Computed values

## Ba3(BO3)As [P6_3/mmc, hexagonal]
r2SCAN results
electron density of states mass: 1.9 m_e
effective density of conduction states at 300 K: 6.6e+19 per cm³
distance to the next conduction band: 0.00 eV
hole mass: 0.77 m_e
hole density of states mass: 3.8 m_e
effective density of valence states at 300 K: 1.8e+20 per cm³

## Li4Bi2O5 [P-1, triclinic]
r2SCAN results
electron density of states mass: 2.8 m_e
effective density of conduction states at 300 K: 1.2e+20 per cm³
distance to the next conduction band: 0.47 eV
hole mass: 2.2 m_e
hole density of states mass: 3.2 m_e
effective density of valence states at 300 K: 1.4e+20 per cm³

## TlCrPuO6 [P-31c, trigonal]
r2SCAN results
electron density of states mass: 9.8 m_e
effective density of conduction states at 300 K: 7.7e+20 per cm³
distance to the next conduction band of its spin: 0.00 eV
distance to the conduction bottom of the other spin: 0.62 eV
hole mass: 2.2 m_e
hole density of states mass: 3.9 m_e

## iron(II) hydrazinium sulfate [P-1, triclinic]
r2SCAN+U+rVV10 results
electron density of states mass: 21 m_e
effective density of conduction states at 300 K: 2.3e+21 per cm³
distance to the next conduction band of its spin: 0.19 eV
hole density of states mass: 25 m_e
effective density of valence states at 300 K: 3.1e+21 per cm³
distance to the next valence band of its spin: 0.68 eV

## CaB4O6F2 [P-1, triclinic]
r2SCAN results
electron density of states mass: 0.67 m_e
effective density of conduction states at 300 K: 1.4e+19 per cm³
distance to the next conduction band: 1.38 eV
hole mass: 14 m_e
hole density of states mass: 20 m_e
effective density of valence states at 300 K: 2.2e+21 per cm³

## CuC6H8O4·2H2O [P-1, triclinic]
r2SCAN+rVV10 results
electron density of states mass: 5.1 m_e
effective density of conduction states at 300 K: 2.9e+20 per cm³
distance to the next conduction band of its spin: 3.04 eV
distance to the conduction bottom of the other spin: 3.08 eV
hole mass: 2.4 m_e
hole density of states mass: 2.4 m_e

## Na2(O2)Cl [C2/m]
r2SCAN results
electron density of states mass: 4.3 m_e
effective density of conduction states at 300 K: 2.2e+20 per cm³
distance to the next conduction band of its spin: 3.65 eV
distance to the conduction bottom of the other spin: 3.57 eV
hole mass: 3.6 m_e
hole density of states mass: 3.8 m_e

## InPuSnBr6 [P-31c]
r2SCAN+rVV10 results
electron density of states mass: 15 m_e
effective density of conduction states at 300 K: 1.5e+21 per cm³
distance to the next conduction band of its spin: 0.00 eV
distance to the conduction bottom of the other spin: 1.64 eV
hole mass: 1.1 m_e
hole density of states mass: 0.60 m_e